Simulation summary

At the revTPSS level, ZnGeN2 in P-6m2, hexagonal (on the lattice of ZnSiN2) shows an electronic DOS in a window of about ±0.2 eV centered on the Fermi energy of 0.274 states/eV per atom and a Fermi-surface average of v_F of 4.387 10⁵ m/s.